Simulation summary

| Crystal | Symmetry | Method | Theoretical least direct gap [eV] |
|---|---|---|---|
| Co2P2O7 | C2/c | HSE06 hybrid DFT | 4.63 |